Simulation summary

formula & symmetry & system & functional & result \\
\hline
tetragonal Sr₃Sc₂O₇ & I4/mmm & - & GGA-PBEsol & V/N 14.3 Å³ per atom \\
orthorhombic ordered In₀.₈₇₅Al₀.₁₂₅As & Pmm2 & on the lattice of In7AlSb8 & GGA-PBEsol & avg. NN distance r_NN 2.669 Å; average distance from the As site to its 8 nearest neighbors 3.189 Å \\